orthorhombic MgGeN2 (Pna21), (100) surface, 5.5 Å film
functional: MACE-MPA-0+D3(BJ) (machine-learned potential)
surface energy σ: 2.0 J/m²

Cu (Fm-3m), (001) surface, 16.3 Å film
functional: LDA
remark: doubtful: it includes the strain energy of another functional's geometry
surface energy σ: 1.9 J/m²
lab value: Cu (Fm-3m): mean surface energy 1.78 J/m²